Q: What does PBE0-D3(BJ)//ωB97X-D3(BJ) give for the gas-phase dissociative electron attachment e⁻ + Pd(NH2)(hfac) → Pd(NH2)⁻ + hfac (hfac: hexafluoroacetylacetonato) (remark: not checked against measurements)?
A: The thermochemical onset at 0 K is 2.08 eV.

Task: estimate the r²SCAN-D4//rev-vdW-DF2 result for solid Sr(C9H10BN6)2 (C9H10BN6 has SMILES c1cnn([BH-](n2cccn2)n2cccn2)c1) (molecular crystal, space group P21/c, 4 formula units per primitive cell) (remark: the same calculation in rev-vdW-DF2 missed its lab check on differences between like compounds; melting and decomposition are ignored; this method overstates metal-organics' vapor pressures, on average over tenfold).
Answer: log10 of the vapor pressure in Pa at 25 °C -7.2, log10 of the vapor pressure in Pa at 150 °C 0.5, log10 of the vapor pressure in Pa at 200 °C 2.5, log10 of the vapor pressure in Pa at 250 °C 4.0 and T_sub at a vapor pressure of 1 Torr 463 K

Task: estimate the rev-vdW-DF2 result for Al(CH3CH(CH2)CH3)2(iPr-amd) adsorbed on Al-terminated Ni2Al3(10-11) (iPr-amd: N,N'-diisopropylacetamidinate) (remark: some starts fell apart, so it may be short-lived).
Answer: nearest-neighbour C_ads–Al_surf distance 2.08 Å, nearest-neighbour N_ads–Al_surf distance 2.05 Å, r_max(Al–C), adsorbate-internal bonds 2.50 Å, longest C–C bond in the adsorbed species 1.55 Å, r_max(Al–N), adsorbate-internal bonds 2.01 Å and r_max(C–N), adsorbate-internal bonds 1.58 Å

Task: estimate the HSE06+rVV10 on r²SCAN+rVV10 geometries result for single Nb atom on freestanding graphene with a divacancy reconstructed into three pentagons and three heptagons (remark: the same calculation in r2SCAN+rVV10 missed its lab check).
Answer: E_ads at the most favorable site, referenced to the isolated atom, positive for binding 3.64 eV, saddle-point energy for permeation relative to the free atom -0.02 eV, relative energy of the deepest site (zero: adatom on pristine sheet) -2.44 eV and energy difference between the penetration transition state and an adatom on the pristine sheet, positive if the transition state is higher 1.18 eV

Q: What does ωB97M-V/SMD//B3LYP-D4 give for the aqueous cleavage of the Si-O bond of Si(CH=CH2)(CH3)2-OSiH3 (a cluster model of a silylated oxide or low-k film) by HF with H3O⁺ (adduct-free direct pathway, 1 M etchant as a preformed complex, 3 added explicit waters) (remark: this method missed its lab check)?
A: The Gibbs energy of activation at 25 °C taken as the largest increase from the reactants or any preceding minimum is 79.0 kJ mol⁻¹ and the log10 of the reaction rate per bond in 1/s from the Eyring equation at 25 °C with the preassociated etchant complex at 1 M is -1.1.

Q: What does r²SCAN+rVV10 give for the reaction Ga* + 3 F* + TMEDA(g) → Ga vacancy + GaF3(TMEDA)(g) (TMEDA = tetramethylethylenediamine) at a top Ga atom (originally bonded to 6 F) on GaF3(01-12) surface at a six-coordinate site (2.01 nm² supercell) (remark: not checked against measurements)?
A: The overall reaction energy per atom removed is 2.30 eV.

Q: What does r²SCAN+rVV10 give for a surface O atom (bonded to Ir, and to Ti of the adsorbate; 0.8 Å above the adsorbate-free surface's top heavy atom) beside intact adsorbed TiBr4 on Ir(111), with a quarter layer of O in fcc hollows (2×2) (coverage 0.98 per nm²) (remark: at best metastable, as a reacted form is lower; a bond of the surface opens)?
A: The bond distance R(O–Ir) is 2.02 Å and the surface–adsorbate O–Ti bond length is 1.71 Å.

Q: What does HSE06 on r²SCAN geometries give for an In atom (bonded to 6 O; 3.96 Å from the defect) at an O vacancy holding one H (charge -1; as H on metal; the missing O was bonded to 2 In and 2 Zn; nearest metals Zn at 2.1 Å, Zn at 2.2 Å, In at 2.5 Å, In at 2.5 Å and In at 3.2 Å) in amorphous ternary oxide containing indium and zinc in a mole ratio of 2 to 1 (remark: such values missed their lab check, which had only other elements; a learned potential made the glass; the structure isn't a minimum in HSE06; it may ionize in a larger cell; metals trap two of the electrons, and in HSE06 such forms are almost never as stable as charge +1; includes a lasting rearrangement of the glass)?
A: The ¹¹⁵In NMR quadrupolar coupling parameter C_Q is 224 MHz.

Task: estimate the LAK on r²SCAN geometries result for an O atom (bonded to 1 In, 2 Ga and 1 Zn; 2.41 Å from the defect) at an O vacancy with one H 2.1 Å away (charge -1; as H on metal; the missing O was bonded to 1 In and 2 Ga; the metals nearest to the vacant site are Ga at 1.6 Å, Ga at 1.6 Å, In at 2.3 Å, Ga at 3.5 Å and Ga at 3.8 Å) in non-crystalline In–Ga–Zn oxide with [In]:[Ga]:[Zn] = 2:3:1 (remark: such values missed their lab check; a learned potential made the glass; metals trap two of the electrons, and in HSE06 such forms are almost never as stable as charge +1; the sign means little, as η is near 1).
Answer: oxygen-17 quadrupolar coupling C_Q 1.72 MHz

Q: What does r²SCAN give for RuO2 (P42/mnm) (rutile-type structure, in tension along [001], other stresses relaxed) (remark: past the first instability in r2SCAN)?
A: The transverse strain along [100] at 15% tensile strain is -3.5 %, the transverse strain along [100] at 17.5% tensile strain is -3.8 %, the transverse strain along [100] at 20% tensile strain is -4.1 %, the transverse strain along [100] at 21.2% tensile strain is -4.2 %, the transverse strain along [100] at 22.5% tensile strain is -4.3 % and the transverse strain along [100] at 23.8% tensile strain is -4.4 %.

Task: estimate the PBEsol on HSE06 geometries result for the Si_Hf-Si_Hf complex in hafnon (HfSiO4) (charge +1, spin 1/2, about C1 symmetry, nucleus: O with 1 Si at 1.70 Å and 1 Hf at 2.35 Å, with the most spin).
Answer: isotropic hyperfine parameter a for ¹⁷O -17.8 MHz, ¹⁷O dipolar hyperfine coupling T (A∥ = a_iso + 2T) -89.4 MHz, ¹⁷O nuclear quadrupole coupling e²Qq/h -9.19 MHz and atomic spin population (Voronoi partitioning) 0.614 electrons

Q: What does G0W0 from r²SCAN + r²SCAN+rVV10 relaxation energies give for Pt on Mo's site in 2H-MoSe2 (P63/mmc) (remark: spin-orbit coupling matters here, and is left out; less sure for a partly filled d or f shell; a doubtful quasiparticle; not converged with the cell's size; not checked against measurements)?
A: The transition level ε(+1/0) measured from the VBM is 0.25 eV.